formula, symmetry, system, functional, result
Mg5S4Se, I4/mmm, "Ca substituting for Mg (next to 2 S and 4 Se), 1 in 25", DSH, computed largest energy gap near the Fermi level 4.106 eV; computed HOMO-LUMO energy gap ΔEHL 4.106 eV
(001)-oriented Co4MnGe6 surface, I-42m, 8.5 Å thick film, HISS, net spin moment 0.7 μ_B/atom
GeO2 (germanium dioxide), Pnma, "(100) face, 9.7 Å thick film", EV93, electron affinity 3.4 eV
Fe3Ti2Zr, P4/mmm, "point defect Co_Fe (next to 6 Fe, 4 Ti and 4 Zr), substituted fraction x = 1/12", r²SCAN, lattice parameter along the a axis 3.012 Å; c-axis lattice parameter 9.142 Å; mean distance between the dopant and its 14 nearest neighbours 2.822 Å; change in cell volume per atom 1.037 %